Simulation summary

CaTiGa [P4/nmm]; GGA-PBEsol; bulk modulus K: 52 GPa
PtHgF6 [R-3]; r2SCAN+rVV10; average volume per atom: 13.6 A^3/atom
GaAl2N3 [P-3m1], +2.4% shear, axes [0001] and [1-100]; GGA-PBEsol (remark: without LO-TO splitting); highest Γ-point phonon frequency: 764 cm^-1
Ge5Si2C [Cmm2]; MS-B86bl; D(E) averaged from about 0.2 eV below to about 0.2 eV above EF: 0.057 states/eV per atom
Sc6Pd4AlIn [I4/mmm]; LDA; D(E) averaged from about 0.4 eV below to about 0.4 eV above EF: 0.745 states/eV per atom
La5Ag [P4/mmm], +2% isotropic strain within the (110) plane; MS-B86bl; D(E) averaged from about 0.2 eV below to about 0.2 eV above EF: 1.538 states/eV per atom; energy relative to the unstrained structure: 2.558 meV atom⁻¹; direction-averaged in-plane stress σip (positive for tension): 0.667 GPa
MgScTi [P3m1]; HSE12; average volume per atom: 21.4 A^3/atom
K2BaSrI6 [R3], -1.5% isotropic strain within the (0001) plane; PET-MAD-S 1.6 (machine-learned potential); average volume per atom: 50.0 A^3/atom
KNaPb2Br6 [R3]; PET-OMat-S+D3(BJ) (machine-learned potential); min. optical phonon freq. at Γ (imag. as negative): 36.09 cm^-1
cubic ZnO2; AM05; average volume per atom: 9.7 A^3/atom
AlB3P2As2 [P3m1], -2% biaxial strain in the (0001) plane; HSE; average volume per atom: 14.0 A^3/atom
BaSb2Al2O7 [R32], [11-20] axis strained by +2.4%, remaining dimensions unchanged; GGA-PBEsol (remark: without LO-TO splitting); highest Γ-point phonon frequency: 966 cm^-1
Co3PtAl4 [R3]; HSE; net spin moment: 0.62 μB per atom
Mg2CdHgZnS5 [Cm]; optB88-vdW (remark: doubtful: it includes the strain energy of another functional's geometry); formation enthalpy: -1.03 eV/atom
CdAlInS4 [I-4]; WC; harmonic mean of the directional hole effective masses: 0.821 m_e
BaMoPO6 [P312]; SevenNet-l3i5 (machine-learned potential) (remark: not the ground state; without LO-TO splitting); highest Γ-point phonon frequency: 735 cm^-1
Ti3VC2N2 [R-3m]; SCAN; D(E) averaged from about 0.2 eV below to about 0.2 eV above EF: 0.387 states/eV per atom
Na3Ag2AuF6 [C2/m]; GGA-PBEsol; average volume per atom: 15.0 A^3/atom
ScFeGa5 [P4/mmm]; GGA-PBEsol (remark: without LO-TO splitting); highest Γ-point phonon frequency: 297 cm^-1
CsHI2 [I4/mcm]; HSE; formation enthalpy: -0.93 eV/atom
HfSe [P-6m2]; BEEF-vdW; average volume per atom: 19.6 A^3/atom
ordered In0.25Al0.75Sb [P3m1], +3% isotropic strain within the (11-20) plane; PBE0; calculated band gap: 1.56 eV
LaNi2Ge [R-3m]; r²SCAN; volumetric mass density: 7.585 g/cc; average nearest-neighbor distance: 2.542 Å; cell length a: 4.085 Å; unit-cell edge length c: 14.95 Å; average nearest-neighbor distance at the 6-coordinate Ge site: 2.404 Å
AgCuAl2O4 [P-6m2], -0.5% isotropic strain within the (0001) plane; rMS-RPBEl; calculated band gap: 1.12 eV